Simulation summary

Within BLYP, B1 Br1 N2 Sr2 (space group R-3m) is found to have a formation energy per atom of -1.57 eV/atom.

Within SevenNet-l3i5 (machine-learned potential), Ag2 Sr1 Te4 Zr1 (space group Cmm2) is found to have a formation energy per atom of -0.73 eV/atom.

Within EAM (force field), W2Ag (space group Fmmm) is found to have a lowest optical phonon frequency at Γ (imaginary shown as negative) of 54.19 cm-1.

Within rev-vdW-DF2, Ge2 Ir1 Pt1 (space group Pmn2_1) (at a pressure of 12 GPa) is found to have a density of states within about 0.2 eV of the Fermi energy of 0.142 states/eV per atom.